Computed values

Task: estimate the GGA-PBEsol result for randomly placed Cu vacancies in CuAl2 [I4/mcm] (2.9 per 100 lattice sites, or 9% of the Cu sites).
Answer: shortest distance from Cu to the nearest Cu 2.39 Å, shortest distance from Cu to the nearest Al 2.46 Å and shortest distance from Al to the nearest Al 2.68 Å

Q: What does RPBE//rev-vdW-DF2 give for *CH3C(CH2)NCHC → *CH2C(CH2)NCHC + *H on NiSi2(111) (Si-terminated) (remark: not checked against measurements)?
A: The reaction energy (each species adsorbed separately) is -0.14 eV.

Q: What does ωB97M-V without VV10//ωB97X-D3(BJ) give for gaseous Sb(SiMe3)3 (name: tris(trimethylsilyl)antimony) (remark: not checked against measurements)?
A: The mean static electronic polarizability is 36.0 Å³.

Task: estimate the HISS result for the O-site F dopant in a-InGaZnO4 (270 K/ps quench) (O site, defect-free cell: d(O–Ga) = 1.87 Å, d(O–Zn) = 2.03, 2.05 Å, d(O–In) = 2.26 Å) (remark: a learned potential made the glass; not checked against measurements; one site in one model; includes a lasting rearrangement of the glass).
Answer: reaction energy of filling the O vacancy (negative if favourable) (from ½F2, charge 0 when empty and +1 when filled, Fermi level at the conduction band minimum) -4.20 eV and reaction energy of filling the O vacancy (negative if favourable) (from ½F2, charge +2 when empty and +1 when filled, Fermi level at the conduction band minimum) -4.46 eV

Task: estimate the r2SCAN+rVV10 result for polar orthorhombic (Pca21) ZrO2 with Y on 6.25% of the cation sites and compensating vacancies on 1.56% of the O sites ((001) film at -1% biaxial strain, one quasi-random Zr30Y2O63 cell, lowest unconstrained path found for polarization reversal in 32 formula units).
Answer: volume per cation site (at the transition state) 33.79 Å³ and computed band gap (at the transition state) 4.14 eV

Task: estimate the r2SCAN-D4//ωB97X-D3(BJ) result for the CH3CCH2 + H channel of gas-phase C3H6 dissociation (parent molecule: propene) (remark: not checked against measurements).
Answer: bond dissociation energy at 0 K 4.30 eV

Task: estimate the HSE06 on r2SCAN+rVV10 geometries result for indium-doped AlN, hexagonal BN-like polymorph with planarity enforced, 8.33% cation-site doping (lattice-matched in plane to wurtzite (0001), biaxially strained by +2%, one SQS supercell (Al44In4N48)) (remark: not checked against measurements).
Answer: highest filled level relative to the wurtzite film's (aligned at the anions) 1.07 eV and lowest empty level relative to the wurtzite film's (aligned at the anions) 0.76 eV

Q: What does rev-vdW-DF2 give for adsorbed cyclo-CH2CH2CH2CH2CH2CH2 on hexagonal MoSi2(10-11) with Si termination?
A: The C-C bond length within the adsorbate is 1.53 Å.

Q: What does PBE0-D3(BJ)//ωB97X-D3(BJ) give for the gas-phase dissociative ionization e⁻ + GaCl(OMe) → Ga(OMe) + Cl⁺ + 2 e⁻ (remark: not checked against measurements)?
A: The thermochemical threshold energy at 0 K is 15.19 eV.

Task: estimate the r2SCAN+rVV10 result for polar orthorhombic (Pca21) Hf0.5Zr0.5O2 with Gd on 6.25% of the cation sites, Si on 3.12% of the cation sites and compensating vacancies on 1.56% of the O sites (stress-free, one quasi-random Zr15Hf14Gd2SiO63 cell).
Answer: mean Bader charge of Gd 2.21 e, mean Bader charge of Hf 2.73 e, mean Bader charge of Zr 2.69 e, mean Bader charge of Si 3.30 e and mean Bader charge of O -1.37 e

Q: What does optB88-vdW//rev-vdW-DF2 give for the dissociation of adsorbed HCl into adsorbed Cl and H on Mo(110) with 10.7 preadsorbed O atoms per nm² (1.12 nm² surface supercell) (remark: the same calculation in rev-vdW-DF2 missed its lab check on clean surfaces' barriers; an adsorbed state may be short-lived; the layer has a lower arrangement that the search missed; the saddle is mainly another motion than the bond's breaking)?
A: The activation barrier from the adsorbed reactant is 0.34 eV.

Q: What does CCSD(T)//ωB97X-D3(BJ) give for the gas-phase ion-pair formation e⁻ + SiMe(NCO) → SiMe⁺ + NCO⁻ + e⁻ (remark: not checked against measurements)?
A: The thermochemical threshold energy at 0 K is 8.25 eV.

Task: estimate the LAK + Boltzmann transport with a constant relaxation time result for Heusler AlNbNi2 (relaxed using the r2SCAN functional) (remark: the same calculation in r2SCAN missed its lab check on Hall coefficients for a constant mean free path; the lattice has imaginary phonons at 295 K in one or more functionals).
Answer: ordinary weak-field Hall coefficient at 295 K (negative if electron-like) 1.49 ×10⁻¹⁰ m³/C

Q: What does r2SCAN+rVV10 give for the etch step (*Si)2(*SiH)SiF + HF(g) + H2O(g) → (*Si)2SiF2 + *SiH2 + H2O(g) (HF breaking the Si-Si dimer bond, with H2O as the proton's relay; doped with As; As in place of a subsurface Si, two bonds from the site) on (100) silicon with a 2×1 dimer reconstruction and every dimer atom singly H-terminated (1.18 nm² supercell) (remark: a state is metallic, and so sensitive to the k-mesh; for very heavy doping, and the dopant's effect is uncertain by about 0.1 eV)?
A: The change in the cell's outward dipole (after the step, with any gaseous product gone, from the surface before the step) is 0.01 e Å.

Q: What does GGA-PBEsol give for Nb4KO6 [P4/mmm] (relaxed using the r2SCAN functional)?
A: The ballistic conductance per area (across the (001) plane) is 0.371 ×10¹⁵ S/m², the ballistic conductance per area (across the (100) plane) is 0.415 ×10¹⁵ S/m², the ballistic conductance per area (across the (110) plane) is 0.363 ×10¹⁵ S/m², the ballistic conductance per area (across the (101) plane) is 0.438 ×10¹⁵ S/m² and the ballistic conductance per area (across the (111) plane) is 0.396 ×10¹⁵ S/m².

Task: estimate the LDA result for (Sr, Ge)-codoped w-GaN with Sr on 16.7% and Ge on 16.7% of cation sites (0 GPa, Ga32Sr8Ge8N48 quasirandom supercell, single configuration, one polar domain) (remark: not checked against measurements; linear only in small strains).
Answer: piezoelectric constant e31 -0.45 C/m², piezoelectric constant e15 -0.33 C/m² and piezoelectric constant e31,f of a clamped film -0.58 C/m²

Task: estimate the HSE06 on r2SCAN geometries result for 1.56 at.% In-substituted Si (Fd-3m, impurity density 7.7×10²⁰ cm⁻³) (periodic dopants in the neutral charge state, lattice vectors of the r2SCAN-relaxed undoped host, spin-orbit effects omitted) (remark: not checked against measurements).
Answer: dopant scattering potential for holes (rms matrix element times cell volume, between states 0.58 Å⁻¹ apart and 0.29 eV from the band edge) 130 eV Å³

Q: What does r2SCAN+rVV10 give for the reaction Si-O + HF → Si-F + H-O of one molecule with one Si-O bond in amorphous SiO2 of ordinary density, built by bond switching (mean over 3 typical bonds) (remark: barely checked against measurements; the glass is a bond-switching model; probably about 0.2 eV too low, to judge by coupled cluster on molecules)?
A: The transition-state energy (relative to the free gas and the empty glass) is 1.12 eV and the activation barrier (from the molecule's lowest state beside the bond) is 1.53 eV.

Q: What does harmonic transition-state theory on optB88-vdW//rev-vdW-DF2 give for the dissociation of adsorbed RuCl(CO)2 into adsorbed Ru(CO)2 and adsorbed Cl on the Ru/Si-terminated (110) surface of CsCl-type RuSi (remark: the same calculation in rev-vdW-DF2 missed its lab check on barriers; the saddle is mainly another motion than the bond's breaking)?
A: The log10 of the forward rate constant in s⁻¹ (200 °C) is 9.5, the log10 of the forward rate constant in s⁻¹ (300 °C) is 10.1, the log10 of the forward rate constant in s⁻¹ (400 °C) is 10.5 and the log10 of the backward rate constant in s⁻¹ (300 °C, per site at unit coverages) is 12.3.

Q: What does r2SCAN+rVV10 give for charge-compensated La-doped tetragonal Hf0.5Zr0.5O2 (P42/nmc) with La on 6.25% of cation sites and vacancies on 1.56% of O sites (on a (111) polar-phase template at +2% epitaxial strain, in its own energetically favored orientation, one Hf15Zr15La2O63 quasirandom configuration) (remark: the tetragonal cell is distorted, and is tetragonal only on average)?
A: The volume per cation site is 34.63 Å³ and the mean in-plane stress (positive if tensile) is 2.4 GPa.

Q: What does r2SCAN-D4//ωB97X-D3(BJ) give for the gas-phase reaction MoOF4 + SiF(OH)(OSiH3)2 → MoO(OSiF(OSiH3)2)F3 + HF (second reactant: a molecular model of a silanol beside a fluoride; surface modeled: silica) (remark: not checked against measurements; the new group bends back onto the metal, which a surface may not allow)?
A: The reaction enthalpy at 298 K is 1.5 kJ/mol.

Q: What does CCSD(T)//ωB97X-D3(BJ) give for the gas-phase dissociative ionization e⁻ + Si(nPr)(OMe) → Si(OMe)⁺ + nPr + 2 e⁻ (remark: not checked against measurements)?
A: The thermochemical threshold energy at 0 K is 9.20 eV.

Task: estimate the HSE result for V_GaH_2 near the interface of amorphous Al2O3 on amorphous InGa3Zn2O8 (d_int = 2.2 Å (in a-InGa3Zn2O8, from interface #1)) (remark: one site in one model; the defect moves or rebonds away from this site; not checked against measurements).
Answer: binding energy (positive if bound) relative to 2 separate atoms of interstitial H 5.5 Å into the amorphous InGa3Zn2O8 (Fermi level at the CBM of amorphous InGa3Zn2O8) 1.03 eV

Q: What does rev-vdW-DF2//r2SCAN+rVV10 give for Ti(OMe)4 adsorbed on amorphous Al2O3 with 7.2 OH per nm² (0.90 intact molecules per nm²) (remark: not checked against measurements; one small patch, and a learned potential made the glass; counts from the monomer, though the vapour can be largely dimers; the surface is metastable, as it has a lower form)?
A: The adsorption energy (negative if bound) is -1.67 eV.